{"formula": "C2H10CdCl4N2", "sg": "P21/c", "case": "(100) surface, ending in half a plane of Cd over Cl", "xc": "r2SCAN+rVV10", "surface formation energy [J m⁻²]": 0.59}
{"formula": "Eu3Bi2S4F4", "sg": "No. 139", "case": "(103) surface plane, terminated by S (out of SF), with Bi, F (out of SF) and Eu beneath", "xc": "r2SCAN+rVV10", "surface formation energy [J m⁻²]": 0.61}
{"formula": "Cs2KRh(CN)6", "sg": "P21/c", "case": "(010) surface, ending in N over CN and C", "xc": "r²SCAN", "surface formation energy [J m⁻²]": 0.23}
{"formula": "gold indium telluride (AuIn5Te8)", "sg": "No. 5", "case": "(100) surface plane, terminated by 2 Te (out of InTe2), with In (out of InTe2) and Te beneath", "xc": "r2SCAN+rVV10", "surface formation energy [J m⁻²]": 0.40}
{"formula": "Hf4NiP", "sg": "P4/mcc", "case": "(001) surface, ending in half a plane of NiP over 4 Hf", "xc": "r²SCAN", "surface formation energy [J m⁻²]": 2.02}
{"formula": "BaB2O4", "sg": "R-3c", "case": "(10-17) surface, ending in O over O (out of BO), B, BaO2, B (out of BO) and 2 O", "xc": "r²SCAN", "surface formation energy [J m⁻²]": 0.47}
{"formula": "BiAl(BO3)2", "sg": "C2", "case": "(10-1) surface, ending in O over O and O", "xc": "r²SCAN", "surface formation energy [J m⁻²]": 0.95}
{"formula": "scandium gallium oxide (Sc6Ga2O)", "sg": "No. 225", "case": "(111) surface plane, terminated by half a layer of O, with Sc3Ga beneath", "xc": "r²SCAN", "surface formation energy [J m⁻²]": 1.20}